Calculated properties

- c-boron nitride, C-vacancy pair (C_B–V_B), charge +1, spin 3/2, about Cs symmetry, nucleus: B with 4 N at 1.52 to 1.59 Å, 4.08 Å from the atom with the most spin, mean of 2 alike: DD-PBE0 on HSE06 geometries isotropic ¹¹B hyperfine coupling a -6.44 MHz, axial ¹¹B hyperfine coupling b (A∥ = a + 2b) 1.06 MHz, net spin on the atom (in its Voronoi cell) -0.006 electrons